freestanding (111)-oriented ZrO2 thin film 6 cation layers thick, cut from the ferroelectric orthorhombic Pca2_1 phase, polar axis c, 1 OH⁻ on the positive face and 1 H⁺ on the negative face, with 1 Sr for Zr and 1 O vacancy per 46 Å² cell, dopants in the outermost cation layer at the negative face
functional: r²SCAN+rVV10
remark: not checked against measurements; includes a lasting rearrangement of the host; sensitive to the arrangement of H; the k-mesh can miss a band edge
ionization energy (IE) of the surface toward which the polarization points: 6.53 eV
IP on the negative side of the polarization: 5.30 eV
electron affinity (EA) on the face with positive polarisation charge: 2.58 eV
P− surface electron affinity: 1.36 eV
calculated E_gap (counting any surface states): 3.94 eV

h-BN (space group P63/mmc), Mg_B-N_B, at the measured lattice, charge 0, spin 1/2, about C1 symmetry, nucleus: N with 1 N at 1.41 Å and 2 B at 1.46 to 1.54 Å, 1.41 Å from the atom with the most spin
functional: r²SCAN on HSE06 geometries
¹⁴N nuclear quadrupole coupling constant: 5.57 MHz
∫(ρ↑ − ρ↓) dV over the atom's Voronoi cell: 0.065 electrons

a-InGaZnO (In:Ga:Zn = 2:1:3), Zn atom (bonded to 4 O; 3.09 Å from the defect) at an O vacancy (charge +2; the missing O was bonded to 2 In and 2 Zn; nearest metals In at 2.3 Å, In at 2.6 Å, Zn at 2.7 Å, Zn at 3.0 Å and Zn at 3.1 Å)
functional: r2SCAN
remark: not checked against measurements; a learned potential made the glass; without the cell's charged background, about 0.2 eV higher per unit of positive charge; with the core hole its sign may differ
ΔEB(Zn 1s, initial state) with respect to the pristine-film Zn average: 0.46 eV
initial-state chemical shift of the Zn 1s XPS binding energy from the same atom's defect-free value: 0.24 eV

near-interface As dangling-bond trap with Al, Ga and In back bonds (one of each) for Al2O3 on As-terminated In0.5Ga0.5As(001), 1.0 Å into the In0.5Ga0.5As from interface 2, the lower As-terminated (001) face of In0.5Ga0.5As against Al2O3, total charge -1, reaction: As-H → bare As + H in a nearby bond
functional: r²SCAN + harmonic transition-state theory
remark: one path at one site in one model; the bonds that change differ from those named; only H's modes are counted, with one too many at the saddle; no tunnelling; not checked against measurements
forward H/D kinetic isotope effect at 125 °C: 1.6
forward H/D kinetic isotope effect at 400 °C: 1.3
ratio of reverse rate constants for H and D, kr(H)/kr(D), at 125 °C: 1.6
ratio of reverse rate constants for H and D, kr(H)/kr(D), at 400 °C: 1.3

a-GaZnO (Ga:Zn = 5:1), O atom (bonded to 2 Ga and 1 Zn; 2.42 Å from the defect) at an O vacancy with one H 2.4 Å away (charge -1; as H on metal; the missing O was bonded to 2 Ga and 1 Zn; the metals nearest to the vacant site are Ga at 1.5 Å, Zn at 1.7 Å, Ga at 2.1 Å, Ga at 2.6 Å and Ga at 2.9 Å)
functional: LAK on r²SCAN geometries
remark: such values missed their lab check; a learned potential made the glass; metals trap two of the electrons
¹⁷O quadrupole coupling constant (C_Q): 5.09 MHz

the reaction Hf(N(CH3)2)3(NH3)(Cp)* → Hf(HN(CH3)2)(N(CH3)2)2(NH2)(Cp)* on Hf/N-terminated HfN(100)
functional: RPBE//rev-vdW-DF2
remark: a much lower path may exist
ETS − EIS, with the adsorbed reactant as initial state: 1.23 eV

cubic Y2O3 (space group Ia-3), Co on Y's site, charge +2, spin 3, on the Y site with 6 O at a mean 2.28 Å, about C1 symmetry, nucleus: O with 1 Co at 1.85 Å and 3 Y at 2.41 to 2.48 Å, 1.85 Å from the atom with the most spin
functional: r²SCAN on HSE06 geometries
remark: a lower, rearranged state exists
¹⁷O nuclear quadrupole coupling e²Qq/h: -2.50 MHz
∫(ρ↑ − ρ↓) dV over the atom's Voronoi cell: 0.400 electrons

4H-SiC (space group P63mc), Ge on Si's site next to interstitial H, on the quasi-cubic site of Si, net spin 0 μB at charge +1 and 1 μB at charge 0, in a metastable form at charge +1
functional: DD-r²SCAN
remark: one charge is never the lowest (negative U)
mass-weighted lattice relaxation ΔQ between the +1 and 0 charge states: 1.72 amu^½ Å
max. atomic displacement, +1/0: 1.23 Å

reaction Ir(EtCp)(chd)(g) + 1/12 CH3OH(g) → Ir(s) + 13/6 chd(g) + 1/12 CO(g), chd: 1,3-cyclohexadiene
functional: CCSD(T) with measured sublimation enthalpies
reaction enthalpy ΔH at T = 298 K: 0.66 eV

amorphous SiO2 (densified) containing one interstitial Ga atom, in charge state +1, mean value across supercells
functional: r2SCAN
remark: the glass is a bond-switching model
Q_Bader(Ga) at the initial minimum of the migration path: 0.87 e
total magnetization at the starting point of the migration path: 0.0 μB
nearest-neighbour distance of Ga in the initial state of migration: 2.45 Å
E_strain(IS) of the amorphous host, migration: 0.35 eV

GaAs, As_Ga-H_i, charge +1, C3v symmetry, local vibrational mode: the highest of 2, mainly a stretch of As-H
functional: PBEsol at r²SCAN's lattice
harmonic wavenumber for a supercell of 64 lattice sites with single-k-point sampling: 1894 1/cm

a-InGaZnO (In:Ga:Zn = 3:2:1), O atom (bonded to 3 In and 1 Zn at 1.99 to 2.20 Å), sample 5, generated by quenching, no defect introduced
functional: r2SCAN
remark: such values missed their lab check; a learned potential made the glass
¹⁷O quadrupole coupling constant (C_Q): -1.80 MHz
ηQ: 0.65